LAK on r2SCAN geometries run on reduced-density amorphous InGaZnO4 (ρ = 5.24 g cm⁻³), O atom (bonded to 1 In, 1 Ga and 1 Zn at 1.82 to 2.11 Å) (the higher in coupling of 2 such), melt-quench model no. 1, without defects (remark: such values missed their lab check; a learned potential made the glass) finished: quadrupole coupling C_Q of ¹⁷O = 4.31 MHz
r²SCAN run on amorphous In-Ga-Zn-O (In:Ga:Zn = 5:1:3), O atom (bonded to 2 In and 2 Zn at 2.04 to 2.17 Å), melt-quench model no. 2, without defects (remark: such values missed their lab check; a learned potential made the glass) finished: quadrupole coupling C_Q of ¹⁷O = 2.52 MHz, field-gradient asymmetry η = 0.53
HSE06 on r2SCAN geometries run on amorphous In-Ga-Zn-O (In:Ga:Zn = 1:1:2), O atom (bonded to 2 In and 2 Zn; 3.79 Å from the defect) at interstitial H (charge +1; as a hydroxyl; nearest metals In at 2.5 Å, Zn at 2.5 Å, Zn at 2.5 Å, Ga at 2.9 Å and In at 3.2 Å) (remark: such values missed their lab check; a learned potential made the glass) finished: quadrupole coupling C_Q of ¹⁷O = 2.49 MHz
r²SCAN run on amorphous In-Ga-Zn-O (In:Ga:Zn = 2:1:2), O atom (bonded to 2 In and 2 Zn; 2.63 Å from the defect) at an O vacancy holding one H (charge -1; as H on metal; the missing O was bonded to 3 In and 1 Ga; nearest metals Ga at 1.6 Å, In at 2.2 Å, In at 2.4 Å, In at 2.5 Å and Ga at 3.4 Å) (remark: such values missed their lab check; a learned potential made the glass; it may ionize in a larger cell; metals trap two of the electrons, and in HSE06 such forms are almost never as stable as charge +1; includes a lasting rearrangement of the glass) finished: quadrupole coupling C_Q of ¹⁷O = -1.73 MHz, field-gradient asymmetry η = 0.48
HSE06 on r2SCAN geometries run on amorphous In-Ga-Zn-O (In:Ga:Zn = 3:1:1), O atom (bonded to 2 In and 2 Zn; 3.90 Å from the defect) at an O vacancy (charge 0; the missing O was bonded to 2 In and 1 Zn; nearest metals In at 2.0 Å, Zn at 2.1 Å, In at 2.6 Å, In at 2.7 Å and Ga at 3.4 Å) (remark: such values missed their lab check; a learned potential made the glass; it may ionize in a larger cell) finished: quadrupole coupling C_Q of ¹⁷O = -3.28 MHz
r²SCAN run on amorphous In-Zn mixed oxide with a molar In-to-Zn ratio of 5:1, O atom (bonded to 4 In; 3.02 Å from the defect) at interstitial H (charge -1; as H on metal; nearest metals In at 2.0 Å, In at 2.0 Å, In at 2.7 Å, In at 3.1 Å and In at 3.2 Å) (remark: such values missed their lab check; a learned potential made the glass; usually not the lowest form at this charge; includes a lasting rearrangement of the glass) finished: quadrupole coupling C_Q of ¹⁷O = 1.86 MHz, field-gradient asymmetry η = 0.37
r²SCAN run on amorphous In-Ga-Zn oxide (In:Ga:Zn = 5:1:6), O atom (bonded to 1 In and 3 Zn; to 3 Zn without the defect; 3.54 Å from the defect) at an O vacancy holding one H (charge +1; as H on metal; the missing O was bonded to 2 In and 2 Zn; nearest metals Zn at 2.0 Å, In at 2.2 Å, Zn at 2.2 Å, In at 2.3 Å and Ga at 3.7 Å) (remark: such values missed their lab check; a learned potential made the glass) finished: quadrupole coupling C_Q of ¹⁷O = -2.18 MHz, field-gradient asymmetry η = 0.87
HSE06 on r2SCAN geometries run on amorphous In-Ga-Zn-O (In:Ga:Zn = 3:1:2), O atom (bonded to 1 In and 3 Zn at 1.93 to 2.13 Å), melt-quench model no. 7, without defects (remark: such values missed their lab check; a learned potential made the glass) finished: quadrupole coupling C_Q of ¹⁷O = 2.03 MHz